Formula, Case, Method, Remark, Orientationally averaged ε_∞
Ti-doped monoclinic Hf0.5Zr0.5O2 (P21/c) with 25% of cation sites substituted, "cell and ions relaxed to zero stress, single Hf12Zr12Ti8O64 SQS cell", DFT-LDA, not checked against measurements, 5.69
P42/nmc tetragonal ZrO2 containing 37.5% titanium on the metal sites, "cell and ions relaxed to zero stress, single Zr20Ti12O64 SQS cell", DFT (PBEsol), "not checked against measurements; the tetragonal cell is distorted, and is tetragonal only on average", 6.11
tetragonal (P42/nmc) HfO2 with Sr on 6.25% of the cation sites and compensating vacancies on 3.12% of the O sites, "clamped to the polar phase's (111) plane at +2% biaxial strain, in its own lowest orientation, one quasi-random Hf30Sr2O62 cell", DFT-LDA, "not checked against measurements; the tetragonal cell is distorted, and is tetragonal only on average", 5.02
P42/nmc tetragonal HfO2 containing 6.25% titanium on the metal sites, "coherent with the (001) plane of the polar phase at -3% biaxial strain, in its own most stable orientation, one SQS supercell (Hf30Ti2O64)", r2SCAN meta-GGA, "not checked against measurements; the tetragonal cell is distorted, and is tetragonal only on average", 4.76
"HfO2:Ce (Pca2₁, Ce on 9.38% of cation sites)", "cell and ions relaxed to zero stress, single Hf29Ce3O64 SQS cell", DFT-LDA, not checked against measurements, 5.43
tetragonal (P42/nmc) ZrO2 with Er on 6.25% of the cation sites and compensating vacancies on 1.56% of the O sites, "clamped to the polar phase's (111) plane at -2% biaxial strain, in its own lowest orientation, one quasi-random Zr30Er2O63 cell", DFT-LDA, not checked against measurements, 5.53
"HfO2 in the tetragonal P42/nmc structure with Gd replacing 6.25% of the cations, charge-balanced by vacancies on 1.56% of the O sites", "coherent with the (111) plane of the polar phase at 0% biaxial strain, in its own most stable orientation, one SQS supercell (Hf30Gd2O63)", r2SCAN meta-GGA, "not checked against measurements; the tetragonal cell is distorted, and is tetragonal only on average", 4.65
Hf0.5Zr0.5O2 (polar orthorhombic Pca2₁) doped with Al on 6.25% of the cation sublattice and charge-balanced by vacancies on 1.56% of O sites, "cell and ions relaxed to zero stress, single Hf15Zr15Al2O63 SQS cell", DFT-LDA, not checked against measurements, 5.22
"HfO2 in the tetragonal P42/nmc structure with Al replacing 6.25% of the cations, charge-balanced by vacancies on 1.56% of the O sites", "coherent with the (111) plane of the polar phase at +1% biaxial strain, in its own most stable orientation, one SQS supercell (Hf30Al2O63)", DFT (PBEsol), "not checked against measurements; the tetragonal cell is distorted, and is tetragonal only on average", 5.01
tetragonal (P42/nmc) HfO2 with La on 12.5% of the cation sites and Ta on 12.5% of the cation sites, "stress-free, one quasi-random Hf24La4Ta4O64 cell", HSE06 hybrid DFT, "not checked against measurements; the tetragonal cell is distorted, and is tetragonal only on average", 4.45
"Pca2_1 HfO2:(Al,Ti) with 12.5% Al and 6.25% Ti on the cation sublattice and 3.12% charge-compensating V_O on the O sublattice", "cell and ions relaxed to zero stress, single Hf26Al4Ti2O62 SQS cell", HSE06 hybrid DFT, not checked against measurements; the polar phase is strongly distorted, 4.28
"monoclinic (P21/c) ZrO2 with Ge on 12.5% of cation sites, the dopants filling adjacent cation planes in turn, normal to the polar phase's b axis", "σ = 0, Zr28Ge4O64 supercell", HSE06 hybrid DFT, not checked against measurements, 4.44
"polar orthorhombic (space group No. 29) HfO2 with Zr on 75% of cation sites, the dopants arranged to fill adjacent cation planes normal to c in turn", "σ = 0, Zr24Hf8O64 supercell", DFT (PBEsol), not checked against measurements, 5.43
t-phase (P42/nmc) ZrO2 with an uncompensated O-vacancy concentration of 1.56% of O sites, "epitaxially matched to polar-phase (001) at 0% in-plane biaxial strain, oriented to minimize its own energy, Zr32O63 cell", r2SCAN meta-GGA, not checked against measurements, 5.24
"tetragonal (P42/nmc) HfO2 with Y on 12.5% of the cation sites and compensating vacancies on 3.12% of the O sites, with the dopants clustered on neighbouring sites", "stress-free, Hf28Y4O62 cell", r2SCAN meta-GGA, "not checked against measurements; the tetragonal cell is distorted, and is tetragonal only on average; the cell is held, and may deform if free", 4.59
"ZrO2 in the tetragonal P42/nmc structure with Lu replacing 6.25% of the cations, charge-balanced by vacancies on 1.56% of the O sites", "coherent with the (111) plane of the polar phase at 0% biaxial strain, in its own most stable orientation, one SQS supercell (Zr30Lu2O63)", DFT (PBEsol), not checked against measurements, 5.50
La/Nb co-doped tetragonal ZrO2 (P42/nmc) with 6.25% La and 6.25% Nb on the cation sites, "coherent with the (001) plane of the polar phase at -2% biaxial strain, in its own most stable orientation, one SQS supercell (Zr28La2Nb2O64)", r2SCAN meta-GGA, not checked against measurements, 5.10
polar Pca2₁ phase of ZrO2 with 3.12 cat.% Ta and N on 1.56% of anion sites, "cell and ions relaxed to zero stress, single Zr31TaO63N SQS cell", r2SCAN meta-GGA, not checked against measurements, 5.12
monoclinic (P21/c) ZrO2 with Sb on 6.25% of the cation sites and compensating vacancies on 1.56% of the O sites, "stress-free, one quasi-random Zr30Sb2O63 cell", HSE06 hybrid DFT, not checked against measurements, 4.60
"monoclinic HfO2 (P21/c) alloyed with Al and Nb at 6.25% and 6.25% of the metal sites, respectively", "cell and ions relaxed to zero stress, single Hf28Al2Nb2O64 SQS cell", r2SCAN+rVV10, not checked against measurements, 4.63
HfO2 (polar orthorhombic Pca2₁) doped with Lu on 6.25% of the cation sublattice and charge-balanced by vacancies on 1.56% of O sites, "cell and ions relaxed to zero stress, single Hf30Lu2O63 SQS cell", DFT-LDA, not checked against measurements, 5.10
"vacancy-compensated Sm-doped Hf0.5Zr0.5O2 (monoclinic, P21/c) with 18.8% Sm on cation sites and 4.69% vacancies on O sites", "cell and ions relaxed to zero stress, single Hf13Zr13Sm6O61 SQS cell", HSE06 hybrid DFT, not checked against measurements, 4.24
polar orthorhombic (Pca21) Hf0.5Zr0.5O2 with Gd on 18.8% of the cation sites and compensating vacancies on 4.69% of the O sites, "stress-free, one quasi-random Hf13Zr13Gd6O61 cell", HSE06 hybrid DFT, not checked against measurements; the polar phase is strongly distorted; a more distorted form of the stress-free polar phase is lower, 4.37
Ga/Ta co-doped tetragonal HfO2 (P42/nmc) with 12.5% Ga and 12.5% Ta on the cation sites, "cell and ions relaxed to zero stress, single Hf24Ga4Ta4O64 SQS cell", r2SCAN+rVV10, "not checked against measurements; the tetragonal cell is distorted, and is tetragonal only on average; the cell is held, and may deform if free", 4.73